| formula | system | theory | remark | integrated absorption intensity A gained per cell, as for one IR line of equal height [km/mol] |
|---|---|---|---|---|
| alpha-cristobalite SiO2 (101) surface carrying 4.9 × 10¹⁴ single silanols/cm² | gain peak (mostly the O-C stretch of CH3 bonded to O) in the infrared difference spectrum (after less before, reacting groups only, field normal to the surface, 20 cm-1 line width) of the step O-HfCl3* + MeOH → O-HfCl2(OMe)* + HCl (earlier: HfCl4 binds at O-H and loses Cl as HCl), 1.6 nm² surface cell | r²SCAN+rVV10 | not checked against measurements; the product may have lower forms | 28 |